compound, case, method, Si-H Wiberg bond order (bond to the leaving group), charge of the central Si in Knizia's intrinsic atomic orbital scheme [e], net atomic charge of the leaving H from IAO population analysis [e]
the second transition state in the aqueous cleavage of the Si-H bond of SiH2(GeH3)-H (a cluster model of SiGe) by OH⁻ with N(CH3)4⁺, "3 further explicit waters, etchant at 1 mol/L, its parts already together, associative path; at this point: Si-H breaks", ωB97M-V/SMD//B3LYP-D4, 0.13, 0.86, -0.55